r2SCAN+rVV10 predicts that MoCl5 adsorbed on a full inhibitor layer of aniline (bound by aniline + OH* → C6H6N* + H2O; 4.6 per nm²) on HfO₂(1̄11) (monoclinic, hydroxylated, terminal OH 2.3/nm², bridging OH 2.3/nm²) (1.31 nm² cell) (remark: not checked against measurements) has a molecular adsorption energy (negative if bound) of -0.68 eV.